Simulation summary

r2SCAN+U+rVV10 fit to orders predicts that KMnO2 (Pmmn, no. 59) (transition: Néel) has a θCW (fit to energies of magnetic configurations) of -249 K, a spin-wave bandwidth (total-energy mapping method) of 26 meV and a magnon velocity from energy mapping of 11.1 km s⁻¹.

r2SCAN fit to orders gives Ca2TiReO6 (P21/c) (transition: Néel) a θCW (fit to energies of magnetic configurations) of -644 K.